TASK run on Si_C near the nitrided SiO2/4H-SiC(11-20) interface, site coordinated to 4 Si in the 4H-SiC layer, at a distance of 3.8 Å from interface 2 (remark: one site in one model; the same calculation in HSE06 missed its lab check) finished: (+1/0) charge transition level above the VBM of 4H-SiC = 0.12 eV